formula; space group; system; theory; mean radial shift ⟨Δr⟩ of the defect's first neighbours (negative if inward) [Å]; largest host-atom relaxation distance [Å]
In4Ga3AlP8; Pm; neutral point defect Vac_In (site 1 of 4), supercell of 32 atoms; r2SCAN; -0.136; 0.304
ZnGaBi; F-43m; neutral point defect Vac_Zn, supercell of 24 atoms; r2SCAN; -0.119; 0.215
KV5S8; C2/m; neutral point defect Va_V (site 1 of 3), supercell of 28 atoms; PBEsol; -0.046; 0.084
Ta3W3C2N4; P3m1; neutral N vacancy (site 1 of 4), 48-atom cell; r2SCAN; -0.002; 0.029
TiPt4Se8Te2; P3m1; neutral point defect Te_Pt (site 3 of 4), supercell of 45 atoms; rVV10; 0.238; 0.246
MgZrRhIn; F-43m; neutral point defect Vac_Zr, supercell of 32 atoms; r2SCAN; -0.453; 0.962
Y8PSe4S3; R-3m; neutral Se vacancy (site 2 of 2), 32-atom cell; r2SCAN; -0.040; 0.059
BaZn3Ga4; P4/mmm; neutral point defect Vac_Ga, supercell of 32 atoms; r2SCAN; -0.433; 1.107